{"formula": "F₆RuSr", "sg": "P1̄, no. 2", "xc": "r²SCAN", "remark": "Some of its fitted couplings may be false, so none of these values can be relied on", "average on-site plus induced spin moment μ_s per Ru [μ_B]": 2}
{"formula": "CuPSe₅Ti", "sg": "P1̄, no. 2", "xc": "r2SCAN+rVV10 shifted to the HSE06 gap", "calculated energy difference ΔE (absorption onset minus band gap) [eV]": 0.06, "direct optical absorption onset E_onset at 10 μm⁻¹ [eV]": 1.82, "direct contribution to the absorption coefficient at 589 nm [per μm]": 16, "theoretical maximum power conversion efficiency of a 0.5 μm thick solar cell from direct absorption [%]": 21.7}
{"formula": "Cu3SeI", "sg": "P1", "xc": "r2SCAN+rVV10", "cell volume per atom [Å3/atom]": 20.5}
{"formula": "Mg6IrBi2", "sg": "P-62m", "xc": "r²SCAN", "Im ε_inter at ħω = 3 eV": 12, "Im ε_inter at ħω = 5 eV": 6.5}